formula	functional	remark	standard deviation over sites of the reaction energy per H of filling the vacancy from H2 gas (charge 0 when empty and +1 when filled, Fermi level at the conduction band minimum) [eV]	standard deviation over sites of the reaction energy per H of filling the vacancy from H2 gas (charge +2 when empty and +1 when filled, Fermi level at the conduction band minimum) [eV]
H-occupied O vacancy in amorphous In-Nb oxide with In:Nb = 5:1	r2SCAN	a learned potential made the glass; not checked against measurements	0.45	0.19